First-principles data

| crystal | space group | functional | result |
|---|---|---|---|
| LiHoMgWN4 | P21/c | a symmetry test for piezoelectricity | max. k_t² 0.0 %; maximum longitudinal piezoelectric strain coefficient 0.0 pC/N; abs(d33) 0.0 pC/N; maximum longitudinal piezoelectric constant e33 0.00 C m⁻²; max. clamped-film piezoelectric constant e31,f 0.00 C m⁻²; g33,max 0.0 mV m/N |
| PbTi2GeO6 | R3 | r2SCAN | max. k_t² 27.4 %; maximum longitudinal piezoelectric strain coefficient 38.1 pC/N; maximum longitudinal piezoelectric constant e33 1.17 C m⁻²; max. clamped-film piezoelectric constant e31,f 0.90 C m⁻²; g33,max 299.3 mV m/N; maximum piezoelectric energy-harvesting FOM (e31,f)²/(ε_0ε_r) 2.4 GPa |
| LaAlN2 | I-42d | r2SCAN | max. k_t² 1.4 %; maximum longitudinal piezoelectric strain coefficient 7.7 pC/N; maximum longitudinal piezoelectric constant e33 0.84 C m⁻²; max. clamped-film piezoelectric constant e31,f 1.54 C m⁻²; g33,max 31.4 mV m/N; maximum piezoelectric energy-harvesting FOM (e31,f)²/(ε_0ε_r) 10.2 GPa |
| B4 magnesium sulfide | - | r2SCAN | max. k_t² 6.9 %; maximum longitudinal piezoelectric strain coefficient 12.6 pC/N; maximum longitudinal piezoelectric constant e33 0.62 C m⁻²; max. clamped-film piezoelectric constant e31,f 0.56 C m⁻²; g33,max 180.2 mV m/N; maximum piezoelectric energy-harvesting FOM (e31,f)²/(ε_0ε_r) 4.9 GPa |
| Ba2WO5 | Cmc21 | r2SCAN | max. k_t² 29.2 %; maximum longitudinal piezoelectric strain coefficient 28.7 pC/N; maximum longitudinal piezoelectric constant e33 3.86 C m⁻²; max. clamped-film piezoelectric constant e31,f 0.62 C m⁻²; g33,max 83.2 mV m/N; maximum piezoelectric energy-harvesting FOM (e31,f)²/(ε_0ε_r) 1.4 GPa |
| Ga2O3 (gallium(III) oxide) | Cmc21 | r2SCAN | max. k_t² 2.3 %; maximum longitudinal piezoelectric strain coefficient 9.8 pC/N; maximum longitudinal piezoelectric constant e33 0.40 C m⁻²; max. clamped-film piezoelectric constant e31,f 0.63 C m⁻²; g33,max 156.4 mV m/N; maximum piezoelectric energy-harvesting FOM (e31,f)²/(ε_0ε_r) 7.1 GPa |
| BeAl2HfN4 | Pc | r2SCAN | max. k_t² 16.1 %; maximum longitudinal piezoelectric strain coefficient 15.6 pC/N; maximum longitudinal piezoelectric constant e33 2.36 C m⁻²; max. clamped-film piezoelectric constant e31,f 1.72 C m⁻²; g33,max 103.2 mV m/N; maximum piezoelectric energy-harvesting FOM (e31,f)²/(ε_0ε_r) 22.6 GPa |
| Na3SnCl7 | Cm | r²SCAN+rVV10 | max. k_t² 11.5 %; maximum longitudinal piezoelectric constant e33 0.24 C m⁻²; max. clamped-film piezoelectric constant e31,f 0.14 C m⁻²; maximum piezoelectric energy-harvesting FOM (e31,f)²/(ε_0ε_r) 0.4 GPa; hydrostatic charge constant (dh) 24.4 pC/N |
| KNa2PO4 | Pna21 | r2SCAN | max. k_t² 2.4 %; maximum longitudinal piezoelectric strain coefficient 15.7 pC/N; maximum longitudinal piezoelectric constant e33 0.31 C m⁻²; max. clamped-film piezoelectric constant e31,f 0.59 C m⁻²; g33,max 221.0 mV m/N; maximum piezoelectric energy-harvesting FOM (e31,f)²/(ε_0ε_r) 5.2 GPa |
| BaSeO3 | R3m | r2SCAN | max. k_t² 52.1 %; maximum longitudinal piezoelectric strain coefficient 111.9 pC/N; maximum longitudinal piezoelectric constant e33 1.66 C m⁻²; max. clamped-film piezoelectric constant e31,f 1.40 C m⁻²; g33,max 490.7 mV m/N; maximum piezoelectric energy-harvesting FOM (e31,f)²/(ε_0ε_r) 10.6 GPa |
| InAlS3 | P61 | r2SCAN | max. k_t² 0.3 %; maximum longitudinal piezoelectric strain coefficient 2.9 pC/N; maximum longitudinal piezoelectric constant e33 0.15 C m⁻²; max. clamped-film piezoelectric constant e31,f 0.10 C m⁻²; g33,max 27.8 mV m/N; maximum piezoelectric energy-harvesting FOM (e31,f)²/(ε_0ε_r) 0.1 GPa |
| CsNbO2F2 | Amm2 | r2SCAN | max. k_t² 44.4 %; maximum longitudinal piezoelectric strain coefficient 85.5 pC/N; maximum longitudinal piezoelectric constant e33 3.56 C m⁻²; max. clamped-film piezoelectric constant e31,f 4.63 C m⁻²; g33,max 173.4 mV m/N; maximum piezoelectric energy-harvesting FOM (e31,f)²/(ε_0ε_r) 61.8 GPa |
| NaSrCdAlS4 | Pc | r2SCAN | max. k_t² 15.1 %; maximum longitudinal piezoelectric strain coefficient 31.1 pC/N; maximum longitudinal piezoelectric constant e33 0.97 C m⁻²; max. clamped-film piezoelectric constant e31,f 1.23 C m⁻²; g33,max 221.4 mV m/N; maximum piezoelectric energy-harvesting FOM (e31,f)²/(ε_0ε_r) 12.5 GPa |
| BaZnSiS4 | Ama2 | r²SCAN+rVV10 | max. k_t² 0.6 %; maximum longitudinal piezoelectric strain coefficient 2.6 pC/N; maximum longitudinal piezoelectric constant e33 0.20 C m⁻²; max. clamped-film piezoelectric constant e31,f 0.21 C m⁻²; g33,max 34.6 mV m/N; maximum piezoelectric energy-harvesting FOM (e31,f)²/(ε_0ε_r) 0.6 GPa |
| AlN (aluminum nitride) | Pmn21 | r2SCAN | max. k_t² 1.2 %; maximum longitudinal piezoelectric strain coefficient 2.5 pC/N; maximum longitudinal piezoelectric constant e33 0.56 C m⁻²; max. clamped-film piezoelectric constant e31,f 0.48 C m⁻²; g33,max 30.1 mV m/N; maximum piezoelectric energy-harvesting FOM (e31,f)²/(ε_0ε_r) 2.8 GPa |
| gamma-manganese(II) sulfide | P63mc | r²SCAN+rVV10, with HSE06's ε∞ | max. k_t² 1.2 %; g33,max 90.3 mV m/N; maximum piezoelectric energy-harvesting FOM (e31,f)²/(ε_0ε_r) 1.5 GPa; k²_max (thickness-shear mode) 2.9 % |
| SiO2 (silica) | C2 | r2SCAN | max. k_t² 0.5 %; maximum longitudinal piezoelectric constant e33 0.10 C m⁻²; max. clamped-film piezoelectric constant e31,f 0.15 C m⁻²; maximum piezoelectric energy-harvesting FOM (e31,f)²/(ε_0ε_r) 0.6 GPa; algebraically smallest principal piezoelectric strain constant under a polar-axis field -2.7 pC/N; maximum shear-mode piezoelectric charge coefficient 6.1 pC/N |
| rhombohedral potassium niobate | - | r2SCAN | max. k_t² 56.2 %; maximum longitudinal piezoelectric constant e33 7.36 C m⁻²; max. clamped-film piezoelectric constant e31,f 14.77 C m⁻²; g33,max 114.0 mV m/N; maximum piezoelectric energy-harvesting FOM (e31,f)²/(ε_0ε_r) 135.5 GPa; hydrostatic charge constant (dh) 21.4 pC/N |
| NaSnCl3 (sodium tin trichloride) | R3c | r²SCAN+rVV10 | max. k_t² 37.0 %; maximum longitudinal piezoelectric strain coefficient 86.7 pC/N; maximum longitudinal piezoelectric constant e33 0.96 C m⁻²; max. clamped-film piezoelectric constant e31,f 0.63 C m⁻²; g33,max 528.3 mV m/N; maximum piezoelectric energy-harvesting FOM (e31,f)²/(ε_0ε_r) 3.1 GPa |
| Ba2MoO5 | P4mm | r2SCAN | max. k_t² 31.8 %; maximum longitudinal piezoelectric strain coefficient 29.4 pC/N; maximum longitudinal piezoelectric constant e33 3.01 C m⁻²; max. clamped-film piezoelectric constant e31,f 0.67 C m⁻²; g33,max 141.4 mV m/N; hydrostatic charge constant (dh) 32.0 pC/N |
| HBO2 (metaboric acid) | Cc | r2SCAN | max. k_t² 33.9 %; maximum longitudinal piezoelectric strain coefficient 13.7 pC/N; maximum longitudinal piezoelectric constant e33 2.62 C m⁻²; max. clamped-film piezoelectric constant e31,f 1.09 C m⁻²; g33,max 145.7 mV m/N; maximum piezoelectric energy-harvesting FOM (e31,f)²/(ε_0ε_r) 21.3 GPa |
| NaBa4Ga2B8O18Br3 | P42nm | r2SCAN | max. k_t² 1.5 %; maximum longitudinal piezoelectric strain coefficient 2.8 pC/N; maximum longitudinal piezoelectric constant e33 0.37 C m⁻²; max. clamped-film piezoelectric constant e31,f 0.18 C m⁻²; g33,max 44.4 mV m/N; maximum piezoelectric energy-harvesting FOM (e31,f)²/(ε_0ε_r) 0.5 GPa |
| Mg2AlTaN4 | Pmn21 | r2SCAN | max. k_t² 13.5 %; maximum longitudinal piezoelectric strain coefficient 15.3 pC/N; maximum longitudinal piezoelectric constant e33 1.66 C m⁻²; max. clamped-film piezoelectric constant e31,f 1.48 C m⁻²; g33,max 121.8 mV m/N; maximum piezoelectric energy-harvesting FOM (e31,f)²/(ε_0ε_r) 20.1 GPa |
| GaVO4 (gallium vanadate) | Pc | r2SCAN | max. k_t² 9.6 %; maximum longitudinal piezoelectric constant e33 0.39 C m⁻²; max. clamped-film piezoelectric constant e31,f 0.32 C m⁻²; maximum piezoelectric energy-harvesting FOM (e31,f)²/(ε_0ε_r) 2.0 GPa; k²_max (thickness-shear mode) 11.2 % |